First-principles data

rev-vdW-DF2 predicts that trigonal ScB$_2$N$_3$ (space group P3m1, no. 156) has a volumetric mass density of 3.251 g/cc, a mean distance to the closest neighbouring atom of 1.686 Å, a lattice parameter a of 2.682 Å, a lattice constant c of 17.80 Å and a Sc-site bond distance averaged over the first neighbor shell of 2.093 Å.
rSCAN predicts that KNaVF6 (space group F-43m) (-2% biaxial strain in the (001) plane) (remark: doubtful: the run may have ended in a false, metastable or unconverged electronic or spin state) has an electronic DOS in a window of about ±0.2 eV centered on the Fermi energy of 0.600 states/eV per atom, a DOS spin polarization near E$_F$ of 100 % and a largest local magnetic moment (spin contribution) of 0.978 μB.
MACE-MPA-0 (machine-learned potential) gives SbFeO3 (space group R3c) (remark: without LO-TO splitting) a maximum zone-center phonon frequency (no LO-TO splitting) of 664 1/cm.
PET-OMat-S (machine-learned potential) predicts that trigonal PdCoRuSi$_6$ (space group P3m1, no. 156) has an elastic stiffness coefficient c$_{44}$ of 56.21 GPa.
MEAM (force field) gives cubic Al$_3$Co (space group Pm-3m, no. 221) (uniaxial strain ∥ [111]: -1.5%) a volume per atom of 13.7 Å³ per atom.
DFT (PBE) predicts that trigonal Al$_5$GaN$_6$ (space group P31m, no. 157) ((11-20) biaxial strain, ε = +1%) has a strain-induced change in total energy of 2.614 meV per atom and an average in-plane stress (σ$_{xx}$ + σ$_{yy}$)/2 (tensile > 0) of 3.854 GPa.
LDA (VWN) predicts that beta-zirconium (remark: doubtful: it includes the strain energy of another functional's geometry) has a ΔE relative to P6/mmm of 73.03 meV per atom.
DFT-LDA predicts that a sheet of SnSb2Te4 (remark: without LO-TO splitting) has a maximum zone-center phonon frequency (no LO-TO splitting) of 173 1/cm.